formula  symmetry  case  method  remark  result
TiRu4NiAl2  R-3m  neutral Ru vacancy (14-fold site), 32-atom cell, from the pure elements  MS1  doubtful: it includes the strain energy of another functional's geometry  E_f 2.34 eV
(11-20) ZnCd4Se2Te3 surface  #160  film 8.8 angstroms in thickness  PBEsol  -  VBM depth below vacuum 5.44 eV
TaSe3  P21/m  -  r2SCAN+rVV10  -  density of states within about 0.4 eV of the Fermi energy 0.169 states/eV per atom
(010) PdPt5Ge2Si surface  #38  film 22.8 angstroms in thickness  r2SCAN  -  E_vac − E_F 5.01 eV
Ba3SrO4  Amm2  -  optPBE-vdW  -  effective mass of electrons 0.44 m0
Ir2CaBaN2  #115  neutral Ir self-interstitial, supercell size: 24 atoms  HSE06  -  density of states within about 0.4 eV of the Fermi energy 0.220 states/eV per atom
(101) IrCs2Cl4Br2 surface  #139  film 11.9 angstroms in thickness  rMS-RPBEl  -  magnetic moment per atom 0.11 μB per atom
La3CaSe4  #221  -  BEEF-vdW  -  density of states within about 0.4 eV of the Fermi energy 0.643 states/eV per atom
AlInZnZr  #47  Co at the Zn position, 1/8 substitution  r2SCAN  -  substitution energy E_sub 0.41 eV
(110) Zn4Au5Ge surface  #123  film 9.1 angstroms in thickness  optPBE-vdW  doubtful  density of states within about 0.2 eV of the Fermi energy 0.291 states/eV per atom
CdPtRh2O6  Cmmm  neutral Pt-on-Rh antisite, 30-atom cell  r2SCAN  -  density of states within about 0.4 eV of the Fermi energy 0.541 states/eV per atom
(010) Zr3HfS6 surface  #12  film 5.3 angstroms in thickness  PBEsol  -  E_vac − E_F 4.40 eV
Mg2Mn2Te3Se  Fmm2  -  PBEsol  not the ground state  Debye characteristic temperature from elastic data 178.0 K
(11-20) SnSrTeO6 surface  #149  film 10.7 angstroms in thickness  rVV10  doubtful: it includes the strain energy of another functional's geometry  surface energy γ 1.34 J m-2
MgLaIrGe2  I-4m2  -  HSE06  -  density of states within about 0.2 eV of the Fermi energy 0.316 states/eV per atom
Hg2Zn3Se2Te3  #44  -  r2SCAN  -  directional harmonic mean hole mass ⟨1/m_h*⟩⁻¹ 0.368 m0; E_mix (ref. Zn5Se2Te3 and Hg5Se2Te3, both Imm2) 9.444 meV/atom